reaction Rh(C2H4)2(Cp)* → Rh(cyclo[CCHCHCHCH])(C2H4)2* + H* on Rh(111) precovered with 1.9 (Cp) per nm², 1.57 nm² cell; harmonic transition-state theory on optB88-vdW//rev-vdW-DF2 (remark: the same calculation in rev-vdW-DF2 missed its lab check on clean surfaces' barriers; may be too fast, as any rise to the separated fragments isn't counted); decadic logarithm of the forward rate coefficient in s⁻¹ at 200 °C: 9.4; decadic logarithm of the forward rate coefficient in s⁻¹ at 300 °C: 10.0; decadic logarithm of the forward rate coefficient in s⁻¹ at 400 °C: 10.5
reaction Mo((CH3)3CN)2(N(CH3)2)2* → Mo((CH3)3CN)2(CH3NCH2)(N(CH3)2)* + H* on Mo(110); harmonic transition-state theory on rev-vdW-DF2 (remark: this method missed its lab check on barriers); decadic logarithm of the forward rate coefficient in s⁻¹ at 200 °C: 9.9; decadic logarithm of the forward rate coefficient in s⁻¹ at 300 °C: 10.5; decadic logarithm of the forward rate coefficient in s⁻¹ at 400 °C: 10.9; log10 of the reverse rate coefficient in s⁻¹ per surface site at 300 °C, for unit coverages of the reacting species: 0.7; log10 γ at 300 °C, γ = reaction probability per gas-surface collision: 0.0
the reaction HCO* → CH* + O* on Al-terminated Al3Ti(110); harmonic transition-state theory on RPBE//rev-vdW-DF2; decadic logarithm of the forward rate coefficient in s⁻¹ at 200 °C: 11.6; decadic logarithm of the forward rate coefficient in s⁻¹ at 300 °C: 11.8; decadic logarithm of the forward rate coefficient in s⁻¹ at 400 °C: 12.0; log10 of the reverse rate coefficient in s⁻¹ per surface site at 300 °C, for unit coverages of the reacting species: -3.9
CH₂NC(a) → CH₂(a) + CN(a), IrAl(110), Al/Ir termination; harmonic transition-state theory on r2SCAN+rVV10//rev-vdW-DF2 (remark: the same calculation in rev-vdW-DF2 missed its lab check on barriers); decadic logarithm of the forward rate coefficient in s⁻¹ at 200 °C: 9.0; decadic logarithm of the forward rate coefficient in s⁻¹ at 300 °C: 9.8; decadic logarithm of the forward rate coefficient in s⁻¹ at 400 °C: 10.3; log10 of the reverse rate coefficient in s⁻¹ per surface site at 300 °C, for unit coverages of the reacting species: 9.2
dissociation of adsorbed Ir(cyclo[CCH₂CH₂CHCHCH₂CH₂CH]) into Ir* and cyclo[CCH₂CH₂CHCHCH₂CH₂CH]* on Ir(211); harmonic transition-state theory on r2SCAN+rVV10//rev-vdW-DF2 (remark: the same calculation in rev-vdW-DF2 missed its lab check on barriers; a much lower path may exist); decadic logarithm of the forward rate coefficient in s⁻¹ at 200 °C: -6.2; decadic logarithm of the forward rate coefficient in s⁻¹ at 300 °C: -2.6; decadic logarithm of the forward rate coefficient in s⁻¹ at 400 °C: -0.1; log10 of the reverse rate coefficient in s⁻¹ per surface site at 300 °C, for unit coverages of the reacting species: -0.8
CH₂OH(ads) → HCHO(ads) + H(ads) on the Ru(101̄1) surface; harmonic transition-state theory on optB88-vdW//rev-vdW-DF2 (remark: the same calculation in rev-vdW-DF2 missed its lab check on barriers); decadic logarithm of the forward rate coefficient in s⁻¹ at 200 °C: 8.3; decadic logarithm of the forward rate coefficient in s⁻¹ at 300 °C: 9.1; decadic logarithm of the forward rate coefficient in s⁻¹ at 400 °C: 9.8; log10 of the reverse rate coefficient in s⁻¹ per surface site at 300 °C, for unit coverages of the reacting species: 1.1
the reaction MoO2(NH2)Cl2* → MoO2Cl2* + NH2* on Mo/N-terminated β-Mo2N(001); harmonic transition-state theory on rev-vdW-DF2 (remark: this method missed its lab check on barriers); decadic logarithm of the forward rate coefficient in s⁻¹ at 200 °C: 7.6; decadic logarithm of the forward rate coefficient in s⁻¹ at 300 °C: 8.6; decadic logarithm of the forward rate coefficient in s⁻¹ at 400 °C: 9.2; log10 of the reverse rate coefficient in s⁻¹ per surface site at 300 °C, for unit coverages of the reacting species: 2.5
Al(CH₃)₃F_ad → Al(CH₃)₃_ad + F_ad on Al-terminated γ-TiAl (110); harmonic transition-state theory on optB88-vdW//rev-vdW-DF2 (remark: the same calculation in rev-vdW-DF2 missed its lab check on barriers; the surface itself rearranges; DFT didn't follow the whole path; further bonds break past the saddle); decadic logarithm of the forward rate coefficient in s⁻¹ at 200 °C: 3.7; decadic logarithm of the forward rate coefficient in s⁻¹ at 300 °C: 5.0; decadic logarithm of the forward rate coefficient in s⁻¹ at 400 °C: 6.0; log10 of the reverse rate coefficient in s⁻¹ per surface site at 300 °C, for unit coverages of the reacting species: 8.0
the reaction HCO* → CH* + O* on N-terminated ε-TaN(10-11); harmonic transition-state theory on r2SCAN+rVV10//rev-vdW-DF2 (remark: the same calculation in rev-vdW-DF2 missed its lab check on barriers); decadic logarithm of the forward rate coefficient in s⁻¹ at 200 °C: 0.4; decadic logarithm of the forward rate coefficient in s⁻¹ at 300 °C: 2.7; decadic logarithm of the forward rate coefficient in s⁻¹ at 400 °C: 4.3; log10 of the reverse rate coefficient in s⁻¹ per surface site at 300 °C, for unit coverages of the reacting species: -11.3
SiH₃F(ads) → SiH₃(ads) + F(ads) on the W(110) surface; harmonic transition-state theory on r2SCAN+rVV10//rev-vdW-DF2 (remark: the same calculation in rev-vdW-DF2 missed its lab check on barriers; it probably has a faster way to split); decadic logarithm of the forward rate coefficient in s⁻¹ at 200 °C: 4.8; decadic logarithm of the forward rate coefficient in s⁻¹ at 300 °C: 6.2; decadic logarithm of the forward rate coefficient in s⁻¹ at 400 °C: 7.2; log10 of the reverse rate coefficient in s⁻¹ per surface site at 300 °C, for unit coverages of the reacting species: 9.1; log10 γ at 300 °C, γ = reaction probability per gas-surface collision: 0.0
O atom transfer from adsorbed WOCl₃ to the Si-terminated (112) surface of tetragonal WSi₂, leaving WCl₃*; harmonic transition-state theory on rev-vdW-DF2 (remark: this method missed its lab check on barriers; the surface itself rearranges; the saddle has no imaginary mode on a rigid slab; further bonds break past the saddle); decadic logarithm of the forward rate coefficient in s⁻¹ at 200 °C: 11.0; decadic logarithm of the forward rate coefficient in s⁻¹ at 300 °C: 11.3; decadic logarithm of the forward rate coefficient in s⁻¹ at 400 °C: 11.6; log10 of the reverse rate coefficient in s⁻¹ per surface site at 300 °C, for unit coverages of the reacting species: 1.9
the reaction Si3H8* → SiH3SiHSiH3* + H* on Si-terminated hexagonal MoSi2(10-11); harmonic transition-state theory on r2SCAN+rVV10//rev-vdW-DF2 (remark: the same calculation in rev-vdW-DF2 missed its lab check on barriers; the saddle is mainly another motion than the bond's breaking); decadic logarithm of the forward rate coefficient in s⁻¹ at 200 °C: 10.3; decadic logarithm of the forward rate coefficient in s⁻¹ at 300 °C: 10.7; decadic logarithm of the forward rate coefficient in s⁻¹ at 400 °C: 10.9; log10 of the reverse rate coefficient in s⁻¹ per surface site at 300 °C, for unit coverages of the reacting species: -0.7; log10 γ at 300 °C, γ = reaction probability per gas-surface collision: -1.7